DFT results

MgIr2Sn2 (space group #164); GGA-PBEsol; lowest optical phonon frequency at Γ (imaginary shown as negative): 75.91 1/cm
LaCoIr (space group #74); r²SCAN; lowest optical phonon frequency at Γ (imaginary shown as negative): 69.93 1/cm
Nb4AlGeC2 (space group #187); PET-OMat-S (machine-learned potential); lowest optical phonon frequency at Γ (imaginary shown as negative): 86.77 1/cm
Nb4W5Mo (space group #123); PET-OMat-S (machine-learned potential); lowest optical phonon frequency at Γ (imaginary shown as negative): 45.01 1/cm
Hg3Sn2Se2Te3 (space group #12); GGA-PBEsol; lowest optical phonon frequency at Γ (imaginary shown as negative): 31.13 1/cm
Y3NbO7 (space group #63); r²SCAN; lowest optical phonon frequency at Γ (imaginary shown as negative): -94.90 1/cm; direction-averaged optical dielectric constant: 4.520; directionally averaged long-wavelength refractive index: 2.126
NiCu6Al (space group #123); EAM (force field); lowest optical phonon frequency at Γ (imaginary shown as negative): 102.8 1/cm
GaB4NP4 (space group #160); MACE-MPA-0 (machine-learned potential); lowest optical phonon frequency at Γ (imaginary shown as negative): 74.89 1/cm
Cu2HfP2 (space group #164); GGA-PBEsol; lowest optical phonon frequency at Γ (imaginary shown as negative): 114.3 1/cm
Tl2NiCl5 (space group I4mm); GGA-PBEsol; lowest optical phonon frequency at Γ (imaginary shown as negative): 12.82 1/cm
LuNi4Ga2Al (space group R-3m); SevenNet-0 (machine-learned potential); lowest optical phonon frequency at Γ (imaginary shown as negative): 73.97 1/cm
Ru2NiSn3 (space group #65); HSE; lowest optical phonon frequency at Γ (imaginary shown as negative): -30.16 1/cm